Simulation summary

* triclinic TlMnF6 in P-1: r2SCAN+U E above hull 24 meV/atom, crystallographic density Dx 5.56 g/cm^3, ΔHf (incl. SOC) -2.357 eV per atom
* monoclinic C8H6F8N4O8 in P21/c: r2SCAN+rVV10 E above hull 409 meV/atom, atomisation energy per atom 4.51 eV per atom, crystallographic density Dx 2.16 g/cm^3
* K4AgZn3F12 in Im-3m: DFT (r2SCAN) E above hull 22 meV/atom, atomisation energy per atom 3.68 eV per atom, crystallographic density Dx 4.07 g/cm^3
* orthorhombic BaSbO2At in Cmcm: r2SCAN+rVV10 E above hull 0.0 meV/atom, crystallographic density Dx 6.64 g/cm^3, ΔHf (incl. SOC) -1.966 eV per atom